Computed values

When the ligand transfer F* + In(CH3)3 → CH3* + InF(CH3)2, which hands CH3 to a top Al atom (originally bonded to 5 F) on α-AlF3(01-12) at its fivefold site (1.92 nm² cell) is calculated with ωB97M-V//r2SCAN+rVV10 (remark: not checked against measurements), the ΔE_ads before reaction (negative if bound) is -1.77 eV, the E_rxn, isolated reactants to isolated products is 1.53 eV, the reaction energy before product desorption, relative to the separated reactants is -1.32 eV and the E_des(product) is 2.84 eV.

When a substitutional beryllium dopant paired with a substitutional aluminum dopant (BeC–AlC) in cubic diamond (C) (most stable configuration of each charge state) is calculated with r2SCAN, the relaxation volume of the defect with charge 0 is 9.7 Å3, the lower bound over defect orientations of the formation energy change per unit tensile biaxial strain in the (001) plane, defect charge 0 is -530 meV/%, the max. slope of formation energy vs. (001) biaxial tensile strain across orientational variants of the defect, charge 0 is -463 meV/%, the dE_f/dε for uniaxial stress ∥ [110] (ε > 0 in tension, q = 0, min. over orientations) is -380 meV/% and the highest slope of formation energy vs. tensile strain among defect orientations, uniaxial stress along [110], charge 0 is -143 meV/%.

We ran DD-PBE0 on HSE06 geometries on a substitutional magnesium impurity at the hafnium site paired with a substitutional carbon impurity at the oxygen site (MgHf–CO) in monoclinic HfO2 (charge state 0, S = 1, O site with 3 Hf neighbors at 2.08 Å on average, approximate C1 symmetry) (remark: the ground state is unsure) and found that its sum of C atomic spin populations is 1.23 electrons, its sum of Hf atomic spin populations is 0.22 electrons, its sum of Mg atomic spin populations is 0.03 electrons and its sum of O atomic spin populations is 0.52 electrons.

We ran B3LYP-D4/C-PCM on B–O bond cleavage in B(OH)2-OSi(OH)3 (a borosilicate glass cluster model) by H3PO4 in aqueous solution (etchant 1 mol dm⁻³, 1 additional explicit solvent water, associative mechanism) (remark: this method missed its lab check) and found that its free energy rise between the two structures that determine the ωB97M-V barrier (25 °C) is 39.2 kJ mol⁻¹.

When gaseous BCl3(py) (name: trichloro(pyridine)boron) is calculated with G0W0@ωB97X-D3(BJ)//ωB97X-D3(BJ), the IE of occupied level 7, numbered from the top with degenerate levels merged is 13.6 eV, the IE of occupied level 8, numbered from the top with degenerate levels merged is 13.8 eV, the IE of occupied level 9, numbered from the top with degenerate levels merged is 14.5 eV, the IE of occupied level 10, numbered from the top with degenerate levels merged is 15.4 eV, the IE of occupied level 11, numbered from the top with degenerate levels merged is 15.6 eV and the IE of occupied level 12, numbered from the top with degenerate levels merged is 16.3 eV.

When a substitutional silicon impurity at the indium site paired with a substitutional oxygen impurity at the phosphorus site (SiIn–OP) in zinc-blende InP (q = 0) is calculated with r2SCAN (remark: such values missed their lab check, which had only other elements; one k-point can split like atoms by about 0.3 eV), the defect-induced change in the 3d binding energy of one indium atom 2.6 Å from the center of the defect (initial-state model, relative to the perfect crystal) is 0.65 eV, the initial-state In 3d BE shift vs. the perfect crystal (avg. of 2 atoms, 2.9 Å from defect center) is 0.18 eV, the initial-state P 2p core-level binding energy shift relative to the pristine crystal, averaged over 2 atoms at 3.1 Å from the defect center (lower value of 2 inequivalent site types at that distance) is 0.25 eV, the initial-state P 2p core-level binding energy shift relative to the pristine crystal for an atom 3.1 Å from the defect center (higher value of 2 inequivalent site types at that distance) is 0.38 eV, the initial-state P 2p BE shift vs. the perfect crystal (avg. of 4 atoms, 4.1 Å from defect center) is 0.05 eV and the initial-state In 3d BE shift vs. the perfect crystal (avg. of 2 atoms, 4.2 Å from defect center) is 0.07 eV.

We ran rev-vdW-DF2 on SiH2CH3 adsorbed on Si-terminated PtSi(011) (axes b < a < c) precovered with 4.4 PF3 per nm² (cell cross-section 1.58 nm^2) (remark: the layer rearranges into a lower form than its reference; the search may have missed a lower arrangement of the layer) and found that its shortest adsorbate-surface Si-Si bond length is 2.39 angstrom, its C–H bond length in the adsorbate is 1.10 angstrom, its C–Si bond length in the adsorbate is 1.88 angstrom and its d_max(Si-H) within the adsorbate is 1.50 angstrom.

We ran LAK on r2SCAN geometries on an O atom (bonded to 1 Ga and 2 Zn at 1.79 to 1.92 Å) in a-Ga-Zn-O (cation ratio Ga:Zn = 1:1) (undefected host, quenched structure no. 6) (remark: such values missed their lab check; a learned potential made the glass) and found that its ¹⁷O quadrupole coupling constant (C_Q) is 4.90 MHz.

When a Si-centred dangling bond with mixed Si₂Ge back-bonding near SiO2 on Si-strained Si0.75Ge0.25(110) (0.8 Å into the Si0.75Ge0.25 from interface 2, total charge 0, reaction: Si-H → bare Si + H in a nearby bond) is calculated with HISS (remark: one path at one site in one model; the climb out of an intermediate well exceeds this barrier; more than one step, with one saddle converged; the products have a lower arrangement; the same calculation in HSE06 missed its lab check), the reverse activation energy is 0.77 eV.

We ran r2SCAN on P_Al substitutional defect at the coincidence-site interface of IrAl(110) and Ta-terminated WC-structured TaN(0001) (1.14 nm² of interface per solute atom, surface cell ratio 9:16, relative rotation 5.9°, residual TaN strain -0.4% / -4.2%) (remark: this method missed its lab check; an idealized interface, with no sites tried inside the TaN; the host has moments that may be an artifact; the conductor would break within itself first) and found that its Rice-Wang change in work of separation per solute atom, solute on the IrAl fracture surface (negative if embrittling) is -0.73 eV and its segregation-induced change in W_sep per unit area (solute staying on the IrAl fracture surface) is -0.10 J/m2.

We ran r2SCAN on a Ga atom (bonded to 4 O; 3.04 Å from the defect) at an O vacancy holding two H (charge +2; as one H on metal and a hydroxyl; the missing O was bonded to 1 In and 2 Ga; nearest metals Ga at 1.9 Å, In at 2.2 Å, Ga at 2.5 Å, Ga at 2.8 Å and Ga at 3.6 Å) in a-In-Ga-O (cation ratio In:Ga = 1:2) (remark: such values missed their lab check; a learned potential made the glass) and found that its C_Q (e²qQ/h) of ⁷¹Ga is -16.1 MHz and its electric field gradient asymmetry parameter is 0.29.

When the recoil ejection of Al2Cl6 from the surface of initially bare Al(111), then modified (added Cl: 14.5 per nm²) (kick along the outward normal to the group Al2Cl6 as a whole, which has 1 Al-Cl bond to the surface and whose Al lies 1.21 Å below the highest atom, 0.83 nm² cell at 0 K) is calculated with r2SCAN+rVV10 on r2SCAN geometries (remark: the same calculation in r2SCAN missed its lab check on differences between elements' cohesive energies), the frozen-geometry removal energy E_rem of neutral Al2Cl6 is 3.35 eV.

When the vapor-phase ligand metathesis of BBr3 with TiCl4 giving BBr2Cl and TiBrCl3 is calculated with ωB97X-D3(BJ), the B–Br interatomic distance for the bond that reacts in the first reactant is 1.89 angstrom, the first-reactant Mayer bond order for the B–Br bond that undergoes reaction is 1.38, the q(B) (Hirshfeld, reactant 1) is 0.09 e, the second reactant's reacting Ti–Cl bond length is 2.16 angstrom, the MBO(Ti–Cl) for the reacting bond in the second reactant is 1.20 and the Hirshfeld charge at the Ti center of the second reactant is 0.42 e.

When a missing As atom near the Al2O3/In0.5Ga0.5As(001) interface, As-terminated on the In0.5Ga0.5As side (6.8 Å into the In0.5Ga0.5As from interface 1, the upper As-terminated (001) face of In0.5Ga0.5As against Al2O3, site bonded to 2 Ga + 2 In) is calculated with HSE06 (remark: one site in one model; includes a wider rearrangement of the stack; this method missed its lab check), the effective correlation energy U_eff at charge state -1 is 0.42 eV.

We ran HSE06 ΔSCF on r2SCAN+rVV10 geometries on a Cl atom (bonded to Al; accepting 2 H bonds from O) of intact adsorbed AlEt2Cl on α-cristobalite SiO2(101) surface with 4.9 single silanol groups per nm² (adsorbed at an areal density of 0.61/nm²) (remark: not checked against measurements) and found that its core-level Cl 2p3/2 binding-energy shift (relative to Cl bonded to Al in gaseous AlEt2Cl) is -0.66 eV.

When a shorted capacitor of wurtzite Al0.67Sc0.33N (0001) on Mo(110) and under Ru(0001) (8 cation planes thick, ordered alloy with zigzag chains of the rarer cation, bcc Mo and hcp Ru strained to fit the film, abrupt single-domain model, polarized toward the top interface, at the interface that the polarization points toward) is calculated with r2SCAN+rVV10 (remark: not checked against measurements), the interfacial Sc–Ru contact density (Sc in the film, Ru in the electrode) is 18.1 per nm², the minimum Sc(film)–Ru(electrode) interatomic distance d_min is 2.58 angstrom, the average contact length d_avg from scandium in the film to ruthenium in the electrode is 3.42 angstrom, the interfacial Al–Ru contact density (Al in the film, Ru in the electrode) is 21.7 per nm², the minimum Al(film)–Ru(electrode) interatomic distance d_min is 2.71 angstrom and the average contact length d_avg from aluminum in the film to ruthenium in the electrode is 2.85 angstrom.

When a single Co adatom on bare rutile TiO2(110) is calculated with transition-state theory on PBEsol with r2SCAN+rVV10's prefactor (remark: the same calculation in r2SCAN+rVV10 missed its lab check on barriers; the adatom is metastable, as it's lower once it enters or rearranges the surface; depends on the slab's thickness), the per-path rate constant for hopping in the lowest-barrier direction at 25 °C is 200 s⁻¹, the per-path rate constant for hopping in the lowest-barrier direction at 100 °C is 24000 s⁻¹, the per-path rate constant for hopping in the lowest-barrier direction at 250 °C is 5.5e+06 s⁻¹ and the per-path rate constant for hopping in the lowest-barrier direction at 400 °C is 1.1e+08 s⁻¹.

We ran rev-vdW-DF2 on the reaction Mo(PhMe)2* → Mo(cyclo[C(CH2)CHCHCHCHCH])(PhMe)* + H* on Mo(110) precovered with 9.1 O per nm² (1.75 nm² cell) (remark: the barrier may be too high, as the path starts above the reactants' lowest state; the layer rearranges into a higher form than its reference, and a lower one may exist) and found that its C-H bond length in the transition state (breaking bond) is 1.52 angstrom, its ν_imag of the transition state (magnitude, slab frozen) is 1026 cm^-1, its net Bader charge on the adsorbate in the activated complex is -0.38 e and its ΔE_ZPE‡ for the forward reaction is -0.25 eV.

When the aqueous cleavage of the Sn-O bond of Sn(CH3)2(OH)-OSn(OH)2CH3 (a cluster model of a tin-oxo resist) by H2O2 (keeping its O-O bond) (3 additional explicit waters, etchant concentration 1 mol/L, via initial coordination of the entering group to the metal) is calculated with PBE0-D3(BJ)/SMD//B3LYP-D4 (remark: this method missed its lab check; rough, as its top isn't a saddle; the metal has fewer neighbors than in many solids, so may react far more easily than its film; the metal may hold too few waters; ωB97M-V's barriers on metals are below measured ones; forms with a further bridge, which can be much lower, were left out), the effective activation Gibbs energy at 25 °C (maximum rise above the lowest preceding minimum, reactants included) is 19.9 kJ mol⁻¹ and the common logarithm of the transition-state theory (TST) rate per bond per second in 1 molar etchant at 25 °C is 9.3.

We ran HSE06 on r2SCAN geometries on an O atom (bonded to 3 Ga; 2.57 Å from the defect) at an O vacancy (charge 0; the missing O was bonded to 3 Ga; nearest metals Ga at 2.1 Å, Ga at 2.1 Å, Ga at 2.3 Å, Ga at 3.0 Å and Ga at 3.2 Å) in amorphous Ga2O3 (remark: such values missed their lab check; a learned potential made the glass) and found that its ¹⁷O quadrupole coupling constant (C_Q) is 7.30 MHz.

When an α-In2Se3-type monolayer of In2Se2Te (Se-In-Se-In-Te from the bottom) (top-tetrahedral reversed form strained to the lattice of the bottom-tetrahedral polar form) is calculated with r2SCAN (remark: not checked against measurements), the relative energy with respect to the polar structure is -4.10 meV per 5-atom cell and the electrostatic potential offset of the upper vacuum from the lower vacuum is 1.497 V.

When an O atom (bonded to 1 In and 3 Zn at 1.92 to 2.22 Å) in a-In-Zn-O (cation ratio In:Zn = 1:2) (undefected host, quenched structure no. 6) is calculated with r2SCAN with semicore states (remark: such values missed their lab check; a learned potential made the glass), the ¹⁷O quadrupole coupling constant (C_Q) is -2.03 MHz.

We ran r2SCAN+rVV10//rev-vdW-DF2 on the reaction Si2H6* → SiH3SiH2* + H* on Ni/Si-terminated NiSi(111) with 1.9 dmap (1-dimethylamino-2-propoxide) per nm² preadsorbed (1.54 nm² cell, dmap: 1-dimethylamino-2-propoxide) (remark: not checked against measurements; an adsorbed state may be short-lived; the layer rearranges into a lower form than its reference; the layer has a lower arrangement that the search missed) and found that its ΔEr (each adsorbed species calculated separately) is -1.15 eV.

We ran PBEsol on Mo at the Ir/SiO2 coincidence phase boundary, (111) plane of Ir against the O-terminated (0001) plane of α-quartz SiO2 (0.83 nm² of interface per solute atom, surface cell ratio 13:4, relative rotation 13.9°, residual SiO2 strain -0.4% / -0.4%) (remark: the same calculation in r2SCAN missed its lab check; an idealized interface, with no sites tried inside the SiO2; the partner has distorted; the fracture surfaces are metastable; the bare oxygen-rich face may have a lower form) and found that its ΔW_sep per solute atom (Rice-Wang), solute on the Ir fracture surface, negative for embrittlement is 0.83 eV.

We ran r2SCAN+rVV10 on the reaction Si-N + H2 → Si-H + H-N of one molecule with one Si-N bond in a-Hf2Si2O5N2 (at one 1.68 Å bond picked for a low transition state, with the attacked Si bonded to 2 O and 2 N, and the leaving N to 2 Si and 1 Hf at angles of 121° and 128° to the bond, with the molecule beside it, before it reacts) (remark: a learned potential made the glass) and found that its distance between the attacked Si and the leaving N is 1.68 angstrom, its distance between the attacked Si and the attacking H of the molecule is 2.87 angstrom, its H–H separation between the attacking and transferring atoms of the molecule is 0.75 angstrom and its distance between the leaving N and the transferred H is 2.38 angstrom.

We ran DD-r2SCAN on a substitutional technetium impurity at the silicon site (TcSi) in β-Si3N4 (P6_3/m, hexagonal) (total magnetization (μB): 0 for q = -3, 1 for q = -4, metastable minimum for q = -4) (remark: one charge is never the lowest (negative U); an unsure charge correction; such values missed their lab check) and found that its reorganisation energy λ for q = -3, starting at the q = -4 equilibrium geometry is 1.29 eV, its S (q = -3, from the q = -4 geometry) is 30, its energy of the effective phonon mode at charge -3, 1D configuration coordinate for the -3/-4 transition is 38 meV, its reorganisation energy λ for q = -4, starting at the q = -3 equilibrium geometry is 1.03 eV, its S (q = -4, from the q = -3 geometry) is 25 and its energy of the effective phonon mode at charge -4, 1D configuration coordinate for the -3/-4 transition is 36 meV.

We ran r2SCAN ΔSCF on an In atom (neighbours O at 2.11, 2.19, 2.19, 2.19 and 2.25 Å; H at 1.89 Å; nearest metal Ga at 3.07 Å; 1.89 Å from the defect) at an O vacancy holding one H (charge -1; as H on metal; the missing O was bonded to 2 In and 1 Ga; nearest metals In at 1.9 Å, In at 2.1 Å, Ga at 2.4 Å, Ga at 3.3 Å and Ga at 3.4 Å) in non-crystalline In–Ga–Zn oxide with [In]:[Ga]:[Zn] = 3:2:1 (remark: not checked against measurements; a learned potential made the glass; it may ionize in a larger cell; metals trap two of the electrons, and in HSE06 such forms are almost never as stable as charge +1; without the cell's charged background, about 0.2 eV higher per unit of positive charge) and found that its In 3d core-level binding energy shift relative to the In average in the defect-free film is -0.29 eV.

We ran r2SCAN+rVV10//rev-vdW-DF2 on the reaction HfCp2(NH)Cl* → HfCp2NCl* + H* on Hf/N-terminated HfN(100) (remark: this method puts whole depositions too far uphill) and found that its ΔEr (each adsorbed species calculated separately) is 0.13 eV.

When an extra Ru atom in amorphous Ge2As3Se5 (charge +4, Fermi level at mid-gap, mean over cells' lowest sites) is calculated with DD-PBE0 on r2SCAN geometries (remark: not checked against measurements; a learned potential made the glass; charge or spin leaves the guest in some cells; the guest binds to a flaw of the glass in some cells), the solution energy (atomic Ru reference) is -2.73 eV.

We ran harmonic transition-state theory on RPBE//rev-vdW-DF2 on the reaction Cu(Me-amd)* → Cu* + Me-amd* on Al-terminated θ-CuAl2(001) precovered with 6.2 C2H5 per nm² (1.46 nm² cell, Me-amd: N,N'-dimethylacetamidinate) (remark: the surface itself rearranges; the layer rearranges into a higher form than its reference, and a lower one may exist; the layer has a lower arrangement that the search missed; the barrier may be far too high, as the path may not begin at the reactant's lowest pose; the saddle has no imaginary mode on a rigid slab; may be too fast, as any rise to the separated fragments isn't counted; the reactant is unbound in this method, so this means little) and found that its log10 k_fwd (s⁻¹) at 200 °C is 6.3, its log10 k_fwd (s⁻¹) at 300 °C is 7.2 and its log10 k_fwd (s⁻¹) at 400 °C is 7.8.

When the reaction CH2F2* → CHF2* + H* on Rh(100) is calculated with RPBE//rev-vdW-DF2, the Ea,app (from the gas-phase reactant) is 0.89 eV.

We ran ωB97M-V//ωB97X-D3(BJ) on the protolytic elimination of HCl from ScClF2 + HF to form ScF3 in the gas phase (remark: this method missed its lab check on transition metals' reaction enthalpies) and found that its enthalpy change of the reaction at 298 K is -16.9 kJ mol⁻¹, its reaction Gibbs energy ΔrG at 100 °C and 1 bar is -14.4 kJ mol⁻¹, its reaction Gibbs energy ΔrG at 200 °C and 1 bar is -13.8 kJ mol⁻¹, its reaction Gibbs energy ΔrG at 300 °C and 1 bar is -13.2 kJ mol⁻¹ and its reaction Gibbs energy ΔrG at 400 °C and 1 bar is -12.6 kJ mol⁻¹.